1. InGaS2 (space group Pmn21), (100) surface, 3.8 Å film: DFT-PBE (remark: doubtful: it includes the strain energy of another functional's geometry) surface energy σ 0.1 J/m²
2. CaCdAsI (space group Pmm2): DFT-PBE volume per atom 40 Å³ per atom